Computed values

The reaction MoO2Cl2 → MoOCl2* + O* at a full inhibitor layer of butylphosphonic acid (bound by BuPO3H2 → PC4H10O3* + ½ H2; 5.7 per nm²) on clean ruthenium (0001) surface (1.57 nm² cell) was studied in r²SCAN+rVV10 (remark: not checked against measurements; includes a rearrangement of the surface; other bonds change too; the inhibitors move aside, over an unknown barrier; the reference layer relaxed to a lower form), where its reaction energy before product desorption, relative to the separated reactants equals -0.24 eV.